bare TiN(100), reaction ZnEt2 → C4H9Zn* + H* (by C-H scission, with the H going to the surface's N; ZnEt2 = diethylzinc), 1.16 nm² cell
functional: r²SCAN+rVV10
Bader charge of the reacting Ti atom at the transition state: 1.87 e
Bader charge of the reacting N atom at the transition state: -1.73 e
Bader charge of the reacting C atom at the transition state: -0.71 e
Bader charge of the reacting H atom at the transition state: 0.36 e

amorphous TiO2 with 4.1 OH per nm², reaction C3H9OSi* + H2 → C3H10OSi + H* at a full inhibitor layer of (dimethylamino)trimethylsilane (bound by SiMe3(NMe2) + H* → SiC3H9* + C2H7N; 3.4 per nm²), 1.46 nm² cell
functional: r²SCAN+rVV10
remark: one patch of a glass that a learned potential made
Bader charge of the reacting Ti atom at the transition state: 2.26 e
Bader charge of the reacting O atom at the transition state: -1.45 e